Pu2Ni2Sn (P4/mbm, tetragonal), (100) surface, 3.5 Å thick by optPBE-vdW (remark: not the ground state) => work function 3.10 eV
ordered PtS0.6SeTe0.4 (P3m1, trigonal) by rev-vdW-DF2 (remark: doubtful: it includes the strain energy of another functional's geometry) => E_f -0.36 eV atom⁻¹
Cs2Po5 (C2/m), (001) surface, 15.9 Å film by PBEsol => surface energy σ 0.21 J/m²
Pt2Se3Te (P3m1), neutral Te-on-Pt antisite (site 4 of 4), 36-atom cell, from the pure elements by rVV10 => formation energy 1.38 eV